Relaxed structures from a DFT study of the gas-phase ligand exchange MoF6 + GeH4 → MoHF5 + GeH3F

They can include metastable forms and fragments. Learned potentials proposed many of the starting structures.

The products' complex (6 F, 1 Ge, 4 H and 1 Mo atoms, singlet), relaxed in ωB97X-D3(BJ):
12
pbc="F F F"
Mo -1.21 -0.35 -0.67
F -1.608 -0.964 -2.345
F -1.12 -1.438 0.798
F 0.551 -0.954 -0.949
F -0.746 1.212 -1.509
F -3.03 -0.689 -0.501
F 0.175 0.751 0.83
Ge 1.948 0.426 0.976
H 2.283 1.374 2.129
H 2.075 -1.046 1.343
H -1.877 0.831 0.251
H 2.559 0.847 -0.353
